Calculated properties

According to transition-state theory on RPBE with r2SCAN+rVV10's prefactor, an Au adatom on Cu(110) (remark: the same calculation in r2SCAN+rVV10 missed its lab check on barriers; the prefactor is assumed, and may be tenfold off) has a rate per path of exchange with a surface atom (25 °C) of 3.4e+06 s⁻¹, a rate per path of exchange with a surface atom (100 °C) of 4.6e+07 s⁻¹, a rate per path of exchange with a surface atom (250 °C) of 9e+08 s⁻¹ and a rate per path of exchange with a surface atom (400 °C) of 4.7e+09 s⁻¹.
At the PBEsol on HSE06 geometries level, Ga on Si's site next to S on O's site in α-quartz SiO2 (P3221) (charge 0, spin 1/2, about C1 symmetry, nucleus: O with 2 Si at 1.59 to 1.62 Å, 3.02 Å from the atom with the most spin) shows an isotropic ¹⁷O hyperfine coupling a of -1.37 MHz, an axial ¹⁷O hyperfine coupling b (A∥ = a + 2b) of -5.95 MHz, a quadrupole coupling eQVzz/h of ¹⁷O of -4.99 MHz and a net spin on the atom (in its Voronoi cell) of 0.036 electrons.
According to rev-vdW-DF2, an ordered monolayer of the sulfonic acid C18H38O3S (R-SO3H → RSO3* + H*, R = octadecyl, H* on a surface anion) on adsorbate-free rutile-type TiO2(110) (packing density 5.23 molecules/nm², 2 per supercell) (remark: this kind of calculation missed its lab check; sensitive to the slab's thickness; such changes were mostly too negative; not every molecule is bonded to the surface; protons moved, so the layer isn't quite the equation's product) has a change in work function on coating (the step in the vacuum level, with no band bending) of -0.99 eV.
According to HSE06-D3(BJ)//r2SCAN+rVV10, the reaction Cu(PEt3)* + 2 Cl* → Cu vacancy + CuCl2(PEt3)(g) at a top Cu atom (originally bonded to 4 Cl) on CuCl2 (001) (A = 1.67 nm² per surface cell) (remark: not checked against measurements; a lower magnetic state may exist; a state may be metastable; its electronic state is in doubt) has a desorption energy of the etch product of 2.65 eV.
According to CCSD(T)//ωB97X-D3(BJ), the gas-phase dissociation SiCl3(StBu) → SiCl3 + StBu (remark: not checked against measurements) has a bond dissociation energy at 0 K of 3.78 eV.
At the rev-vdW-DF2//r2SCAN+rVV10 level, the reaction NH3(g) + C2H5* → NH2* + C2H6(g) (exchange with a surface group; the molecule's H atom bonds to the surface group's C atom, and the rest of the molecule stays on the surface) at a surface In atom on InN(0001) surface with spectator H adatoms away from the reaction site (H-covered to 0.75 monolayer, next to an H-covered In, 1.30 nm² periodic surface cell) (remark: not checked against measurements) shows an adsorption energy before reaction (negative if bound) of -1.38 eV, a reaction energy (from the separated reactants to the separated products) of -0.71 eV and a reaction energy (from the separated reactants to the adsorbed products, before desorption) of -0.52 eV.
According to B3LYP-D4/C-PCM with no outer waters, aqueous [Ce(C9H6NO)(H2O)6]²⁺ (square antiprismatic, doublet, ligand bound by 1 phenolic O and 1 ring N; ligand, in any protonation state: 8-hydroxyquinolinate) has a O-H bond length of the most positive H of 0.970 Å, a zero-point energy of 709.9 kJ/mol and a coordination number of Ce of 8.
According to r²SCAN, an In atom (bonded to 6 O; to 5 O without the defect; 2.72 Å from the defect) at interstitial H (charge -1; as a hydroxyl; nearest metals Zn at 2.5 Å, In at 2.6 Å, In at 2.7 Å, In at 2.7 Å and In at 2.7 Å) in amorphous InGaZnO4 (cooled at 3 K/ps) (remark: such values missed their lab check, which had only other elements; a learned potential made the glass; metals trap two of the electrons, and in HSE06 such forms are almost never as stable as charge +1; includes a lasting rearrangement of the glass) has a quadrupole coupling C_Q of ¹¹⁵In of 181 MHz and a field-gradient asymmetry η of 0.82.
According to HSE06, Pd on Al's site in Al4Sb3As (P-43m) (an ordered alloy) (remark: a charge may not be stable) has a lowest stable charge of -2 e.
At the r2SCAN on r2SCAN+rVV10 geometries level, one He atom in non-crystalline SnO2 (at one cell's bottleneck, in a ring of 4 Sn and 4 O atoms, centred 1.54 Å from the nearest atom of the undisturbed glass, closest contact He to O 1.95 Å) (remark: not checked against measurements; a learned potential made the glass; bonds of the glass change) shows a barrier to permeation (highest point of the easiest path through the glass, relative to the free gas) of 1.56 eV and a barrier to diffusion (highest point of the easiest path through the glass, relative to the lowest site) of 1.16 eV.
According to r²SCAN, Ni hopping between interstitial positions in theta-Al2O3 (path: the lowest for long-range travel along one line, charge +2) (remark: a rival form or path lies close; the supercell may bias an open shell's anisotropy; not checked against measurements) has a lowest principal value of the saddle's elastic dipole less the ground state's orientation average (positive if it expands the crystal) of -10.9 eV, a middle principal value of the saddle's elastic dipole less the ground state's orientation average (positive if it expands the crystal) of 3.7 eV and a highest principal value of the saddle's elastic dipole less the ground state's orientation average (positive if it expands the crystal) of 9.5 eV.
At the HSE06 level, Mg replacing Ga adjacent to Hf replacing Ga in β-Ga2O3 (charge +1, spin 1/2, on the Ga site with 6 O at a mean 2.00 Å and the Ga site with 6 O at a mean 2.00 Å, about C1 symmetry, nucleus: O with 2 Ga at 1.81 to 1.82 Å and 1 Mg at 1.98 Å, 2.89 Å from the atom with the most spin) shows an isotropic ¹⁷O hyperfine coupling a of -4.66 MHz, an axial ¹⁷O hyperfine coupling b (A∥ = a + 2b) of -4.85 MHz, a quadrupole coupling eQVzz/h of ¹⁷O of 5.66 MHz, a field-gradient asymmetry η of 0.53, a net spin on the atom (in its Voronoi cell) of 0.026 electrons and a net s spin on the atom (in its PAW sphere) of 0.001 electrons.
At the RPBE on r2SCAN geometries level, substitutional P on the W site in amorphous W2C (site average) (remark: not checked against measurements; a learned potential made the glass) shows a substitution energy (against bulk P and bulk W) of 0.62 eV.
According to r²SCAN, interstitial H in non-crystalline In-Sn oxide of metal ratio In:Sn = 1:1 (site average) (remark: a learned potential made the glass; not checked against measurements; some of its traps are shallow in r2SCAN, and may ionise in a larger cell) has an energy as a hydroxyl beside two trapped electrons less that as a hydride (charge -1) of -1.09 eV.
According to r2SCAN+rVV10//rev-vdW-DF2, the reaction Ir(EtCp)(chd)* → Ir(cyclo[C(CHCH3)CHCHCHCH])(chd)* + H* on Ir(211) precovered with 7.7 O per nm² (1.82 nm² cell, chd: 1,3-cyclohexadiene) (remark: the same calculation in rev-vdW-DF2 missed its lab check on clean surfaces' barriers; an adsorbate's ring lies on the surface, and has nearly left its metal; DFT didn't follow the whole path) has an activation barrier from the adsorbed reactant of 1.05 eV.
According to r2SCAN ΔSCF on r2SCAN+rVV10 geometries, a surface Ta atom (bonded to 2 H and 10 Ta; level with the adsorbate-free surface's top heavy atom; one of 3 alike) beside reacted trisilylamine (split into H3NSi3 (on Ta) and 6 × H (on Ta)) on adsorbate-free Ta(110) (surface concentration Γ = 0.81 nm⁻²) (remark: its lab check passed, but had no case like this; other products may be lower) has a core-level Ta 4f7/2 binding energy (from the Fermi level, calibrated to one measured line) of 22.01 eV, a core-level Ta 4f7/2 binding-energy shift (relative to the substrate's own line) of 0.44 eV, an initial-state part of the Ta 4f7/2 shift (relative to the substrate's own line) of 0.49 eV and a final-state (screening) part of the Ta 4f7/2 shift (relative to the substrate's own line) of -0.05 eV.